## bare Pt(111), surface Pt atom (bonded to 9 Pt, and to C of the adsorbate; 0.2 Å above the adsorbate-free surface's top heavy atom; one of 6 alike) beside reacted dicobalt hexacarbonyl tert-butylacetylene (split into C12H9Co2O6 (on Pt) and H (on Pt)), coverage 0.94 per nm²
r2SCAN+rVV10 results
remark: other products may be lower
shortest bond length Pt-Pt: 2.70 Å
longest bond length Pt-Pt: 2.93 Å
bond length Pt-C (to the adsorbate): 2.00 Å